First-principles data

RPBE//r2SCAN+rVV10 run on fluorinated β-phase Ga₂O₃(010) with 11.6 F per square nanometre, ligand transfer F* + AlCl(CH3)2 → CH3* + AlFCl(CH3), which hands CH3 to a top Ga atom (originally bonded to 3 F and 2 O; already with 1 CH3 in place of as many F), 1.37 nm² cell (remark: not checked against measurements; the surface is metastable, as it has a lower form) finished: E(most strongly bound state found) − E(separated reactants) = -1.60 eV
a collision-limit estimate on ωB97M(2)//PBE0-D3(BJ) run on gas-phase reaction NbF5(NCMe) → NbF5 + MeCN, NCMe: acetonitrile (remark: not checked against measurements) finished: log10 k_∞ (s⁻¹), upper bound, 200 °C = 7.9, log10 k_∞ (s⁻¹), upper bound, 300 °C = 9.5, log10 k_∞ (s⁻¹), upper bound, 400 °C = 10.6
r2SCAN+rVV10 on rev-vdW-DF2 geometries run on clean rutile SnO₂(110), ordered monolayer of the phosphonic acid C8H19O3P (R-PO(OH)2 → RPO3H* + H*, R = octyl, H* on a surface anion), 4.66 molecules per nm², 2 per cell (remark: not checked against measurements; sensitive to the slab's thickness; not every molecule is bonded to the surface; a proton has passed between the heads, so the equation gives their average form) finished: energy of reaction per attached molecule starting from the unfunctionalised substrate and the gas (negative if downhill) = -3.45 eV
GGA-PBEsol run on 2×1-reconstructed (100) face of silicon with one hydrogen atom chemisorbed on every dimer atom, band of the C-H stretch of CH2 bonded to C and N (the highest in wavenumber of 4 such; one mode per cell) at the reacting site after the step Si-H* + Hf(NEt2)4 → Si-Hf(NEt2)3* + HNEt2, 1.2 nm² cell (remark: the product may have lower forms) finished: d_avg of the bonds involved in the stretching mode = 1.105 angstrom